DFT results

Mo₃Be [Cmcm] by DFT (r2SCAN) => elastic shear modulus 135 GPa, elastic modulus (E) 344 GPa
Co₉P [P4/m] by DFT (r2SCAN) => heat of formation 0.01 eV atom⁻¹
pilsenite (Bi₄Te₃) [R3̄m] by r²SCAN+rVV10 => heat of formation -0.20 eV atom⁻¹
CaSO4 [Cmce] by DFT (r2SCAN) => net spin moment 0.00 μ_B/atom
NdZn [Cmcm] by DFT (r2SCAN) (remark: 4f moments left out) => net spin moment 0.00 μ_B/atom
CsAsF6 [P3m1], atoms: as cut by DD-RSH-CAM => bandgap calculated with the DD-RSH-CAM functional 14.32 eV
thortveitite-type manganese pyroarsenate by PBEsol+DMFT at 600 K, paramagnetic => largest DMFT instantaneous local moment m_inst along the spin quantisation axis 4.88 Bohr magnetons, largest PM-state long-lived site magnetic moment along one axis calculated with DMFT 4.9 Bohr magnetons, Eg (DMFT, paramagnetic) 3.3 eV
Sc₂MnH₆ [Fm3̄m] by DFT (r2SCAN) => net spin moment 0.07 μ_B/atom
silver bismuth tungstate [I4̄] by hybrid DFT (HSE06) => calculated direct gap Eg^dir 4.13 eV, calculated electronic band gap Eg with SOC included 3.33 eV, ρ_calc 8.22 g/cm³, energy relative to competing phases 22 meV per atom
Cs₂AuBi [Cmme] by r²SCAN+rVV10 => volume 43.8 Å3/atom
AuIO4 [C2/c] by DFT (PBE) => volume 15.2 Å3/atom
PbIBr [Pnma] by DD-r²SCANH with spin-orbit coupling => Eg^dir − Eg (DD-r2SCANH) 0.14 eV
RbCo(SeO₄)₂ [P3̄] by r²SCAN+U => heat of formation -1.10 eV atom⁻¹
V₄Ru₃Ge [Im3̄m] by DFT (r2SCAN) => maximum magnetic moment on an individual atom 1.30 Bohr magnetons, saturation magnetic polarisation Js 0.59 T, absolute value of the spin polarization at EF 65 %, lowest energy among non-FM spin configurations, referenced to FM 76 meV per magnetic atom
lithium manganese silicate [I4̄2m] by r²SCAN+U => net spin moment 0.00 μ_B/atom
NbW₂Ni₃B₃ [Amm2] by DFT (PBE) => net spin moment 0.00 μ_B/atom
EuMg2N2 [P-3m1] by DFT (PBE) => ρ_calc 5.37 g/cm³, atomization energy per atom 3.84 eV atom⁻¹, density of states at the Fermi level 0.35 per eV per atom
Y₃Pt₂Sn₃ [Cmcm] by DFT (r2SCAN) => heat of formation -1.08 eV atom⁻¹
MnVO₃(AsO₄) [P1] by r²SCAN+U => heat of formation -1.79 eV atom⁻¹
AgPdCrF₆ [F4̄3m] by r²SCAN+U => net spin moment 0.56 μ_B/atom
AcCuO₃ [Pm3̄m] by DFT (r2SCAN) => maximum magnetic moment on an individual atom 0.66 Bohr magnetons, saturation magnetic polarisation Js 0.00 T, absolute value of the spin polarization at EF 0.0 %, lowest energy among non-FM spin configurations, referenced to FM -43 meV per magnetic atom
K₂Au₃Tl [R3̄m] by DFT (PBE) => volume 26.6 Å3/atom
NbReO₄Cl₄ [Cm] by HSE06+D3 => calculated bandgap energy 2.91 eV
Ca3GeO5 [P63mc] by DFT (r2SCAN) => heat of formation -2.87 eV atom⁻¹
Al₂B₂P₂O₁₁ [C2] by DFT (r2SCAN) => heat of formation -2.71 eV atom⁻¹
Gd₆OsBi₂ [P6̄2m] by r²SCAN+rVV10 (remark: the magnetic order is undecided) => net spin moment 5.24 μ_B/atom
CaBe2O3 [Cmc21] by hybrid DFT (HSE06) => volume 9.1 Å3/atom
rhodium(III) oxide(III) by DFT (r2SCAN) => heat of formation -0.89 eV atom⁻¹ [observed: Rh2O3 (phase not stated): formation enthalpy = -383 kJ/mol (298 K)]
antiperovskite Fe₃PtN by r²SCAN+rVV10 => mean linear thermal expansion coefficient at 300 K within the full quasi-harmonic approximation (r2SCAN) 15.1 ppm/°C, r²SCAN fraction of the positive part of CTE(300 K) compensated by modes with γi < 0 0.0 %
LiEu₂In [Fm3̄m] by DFT (r2SCAN) => elastic shear modulus 16 GPa, elastic modulus (E) 40 GPa
CuAu-I-type MnRh by DFT (PBE) => maximum magnetic moment on an individual atom 3.04 Bohr magnetons, saturation magnetic polarisation Js 0.00 T, absolute value of the spin polarization at EF 0.0 %, lowest energy among non-FM spin configurations, referenced to FM -202 meV per magnetic atom [observed: ordered moment = 2.3 μB (tetragonal CuAu (L1_0) type, for Mn, 77 K, neutron diffraction)]
BaSn2As2 [P-3m1] by DFT (r2SCAN) => calculated bandgap energy 0.12 eV